Computed values

1. Li2CaI4 (space group C2/m), (110) surface, 4.3 Å film: HSE computed lowest direct bandgap 4.800 eV